{"formula": "one adsorbed Rh atom at an A-type step (square microfacet) of Rh(111) with an alternating Rh–Mn step edge", "xc": "r2SCAN+rVV10", "remark": "this method missed its lab check on barriers; the adatom is metastable, as it's lower once it enters or rearranges the surface; the added element's arrangement is assumed", "terrace migration energy for hopping, upper terrace [eV]": 0.217, "Ea for hopping along the step foot [eV]": 0.825, "descent saddle-point energy for the hop mechanism, relative to the upper-edge adsorption site [eV]": 0.922, "Schwoebel barrier for hopping over the step edge (descent saddle less terrace saddle) [eV]": 0.746, "exchange barrier for interlayer transport down the step, measured from the upper-edge site [eV]": 0.094, "Ehrlich–Schwöbel barrier via atomic exchange (saddle-point energy at the step minus that on the terrace) [eV]": -0.082}
{"formula": "Cu self-adatom at a close-packed step on Cu(100), Co impurities filling alternate edge positions", "xc": "RPBE", "remark": "the same calculation in r2SCAN+rVV10 missed its lab check on barriers; the added element's arrangement is assumed", "terrace migration energy for hopping, upper terrace [eV]": 0.500, "Ea for hopping along the step foot [eV]": 0.297, "descent saddle-point energy for the hop mechanism, relative to the upper-edge adsorption site [eV]": 0.655, "Schwoebel barrier for hopping over the step edge (descent saddle less terrace saddle) [eV]": 0.120, "exchange barrier for interlayer transport down the step, measured from the upper-edge site [eV]": 0.487, "Ehrlich–Schwöbel barrier via atomic exchange (saddle-point energy at the step minus that on the terrace) [eV]": -0.047}
{"formula": "one adsorbed Ir atom at an A-type step (square microfacet) of Ir(111) with an alternating Ir–W step edge", "xc": "RPBE", "remark": "the same calculation in r2SCAN+rVV10 missed its lab check on barriers; the added element's arrangement is assumed", "terrace migration energy for hopping, upper terrace [eV]": 0.542, "Ea for hopping along the step foot [eV]": 1.480, "descent saddle-point energy for the hop mechanism, relative to the upper-edge adsorption site [eV]": 0.308, "Schwoebel barrier for hopping over the step edge (descent saddle less terrace saddle) [eV]": -1.209, "exchange barrier for interlayer transport down the step, measured from the upper-edge site [eV]": 0.504, "Ehrlich–Schwöbel barrier via atomic exchange (saddle-point energy at the step minus that on the terrace) [eV]": -1.013}